First-principles data

## borophosphosilicate glass with a 3:2:14 molar ratio of boron to phosphorus to silicon (model composition Si28B6P4O75), reaction B-O + NH3 → B-NH2 + H-O of one molecule with one B-O bond, at a single typical bond 1.35 Å long, where the attacked boron has 3 B–O bonds and the leaving oxygen has 1 O–B and 1 O–Si bonds 149° apart
transition-state theory on r2SCAN+rVV10 results
remark: not checked against measurements; the glass is a bond-switching model; other bonds change too; may be several orders of magnitude too high; no tunnelling or back reaction
log₁₀ k_eff (effective rate per bond in s⁻¹, equilibrium with 1 bar gas, 25 °C): -14.0

## Si2N2O (amorphous), reaction Si-N + H2O → Si-OH + H-N of one molecule with one Si-N bond, one representative bond, d(Si–N) = 1.75 Å, forming ∠Si–N–Si = 90° and 151°, attacked Si bound to 4 N, leaving N to 3 Si
transition-state theory on r2SCAN+rVV10 results
remark: not checked against measurements; a learned potential made the glass; other bonds change too; no tunnelling or back reaction
log₁₀ k_eff (effective rate per bond in s⁻¹, equilibrium with 1 bar gas, 400 °C): -13.9
log₁₀ k_eff (effective rate per bond in s⁻¹, equilibrium with 1 bar gas, 900 °C): -6.1

## a-SiBCN containing 8 at.% H (Si28B24N54C8H10 cell), reaction Si-N + H2O → Si-OH + H-N of one molecule with one Si-N bond, for one typical 1.72 Å bond joining the target Si (neighbors: 3 N, 1 C) to the leaving N (neighbors: 1 B, 2 Si, angles to this bond 108° and 117°)
transition-state theory on r2SCAN+rVV10 results
remark: not checked against measurements; the glass is a bond-switching model; other bonds change too; this glass's gap and easiest reactions may be those of defects; the attacked bond doesn't fully break; no tunnelling or back reaction
log₁₀ k_eff (effective rate per bond in s⁻¹, equilibrium with 1 bar gas, 400 °C): -19.6
log₁₀ k_eff (effective rate per bond in s⁻¹, equilibrium with 1 bar gas, 900 °C): -9.4

## CaMgSi2O6 (amorphous), reaction Si-O + H2O → Si-OH + H-O of one molecule with one Si-O bond, scission of one typical 1.68 Å bond, first shell of attacked Si: 4 O, of departing O: 2 Si + 1 Ca, O-centered angles involving this bond 89° and 124°
transition-state theory on r2SCAN+rVV10 results
remark: not checked against measurements; a learned potential made the glass; other bonds change too; may be several orders of magnitude too high; the search is unsure in glasses with a metal; includes a lasting rearrangement of the glass; no tunnelling or back reaction
log₁₀ k_eff (effective rate per bond in s⁻¹, equilibrium with 1 bar gas, 25 °C): -18.6